LaTa3N6 in No. 11
functional: r2SCAN
bulk modulus: 209 GPa

CsLiBa2La4NF15 in No. 65
functional: r2SCAN+rVV10
bulk modulus: 80 GPa

Ca4Tc5O20 in No. 88
functional: r2SCAN
bulk modulus: 61 GPa

SrSiN2 in No. 14
functional: r2SCAN+rVV10
bulk modulus: 114 GPa

Mg7Cd3Zn2As8 in No. 25
functional: r2SCAN
bulk modulus: 54 GPa

ZnInI3 in No. 51
functional: r2SCAN+rVV10
bulk modulus: 14 GPa

Pd5Tl in No. 25
functional: r2SCAN
bulk modulus: 156 GPa

CsInB2N2 in P-6m2
functional: r2SCAN+rVV10
bulk modulus: 40 GPa

La8PtTa6MoO32 in No. 1
functional: r2SCAN
bulk modulus: 137 GPa

Nb4CN4 in No. 87
functional: r2SCAN
bulk modulus: 264 GPa

MgSi2B12 in No. 36
functional: r2SCAN
bulk modulus: 172 GPa

Sr8SiTe5Br2 in No. 139
functional: r2SCAN+rVV10
bulk modulus: 34 GPa

Nb3Mo2Ge3C in No. 193
functional: r2SCAN
bulk modulus: 213 GPa

lithium bichromate in No. 15
functional: r2SCAN
bulk modulus: 36 GPa

Li3Sr2Bi in No. 166
functional: r2SCAN+rVV10
bulk modulus: 21 GPa

Cu2GeTe2S in No. 44
functional: r2SCAN
bulk modulus: 61 GPa